DFT (r2SCAN) predicts that an O atom (bonded to 2 In, 1 Ga and 1 Zn; 3.70 Å from the defect) at an O vacancy holding one H (charge -1; as H on metal; the missing O was bonded to 1 In, 1 Ga and 2 Zn; nearest metals Ga at 1.7 Å, Zn at 1.9 Å, In at 2.4 Å, Zn at 2.5 Å and Ga at 3.5 Å) in a-InGaZnO4 obtained at a quenching rate of 3 K ps⁻¹ (remark: not checked against measurements; a learned potential made the glass; it may ionize in a larger cell; metals trap two of the electrons, and in HSE06 such forms are almost never as stable as charge +1; without the cell's charged background, about 0.2 eV higher per unit of positive charge; with the core hole its sign may differ) has an O 1s binding energy shift without final-state effects, relative to the O average in the defect-free film of 0.65 eV and an initial-state ΔBE(O 1s) vs. the same atom without the defect of -0.04 eV.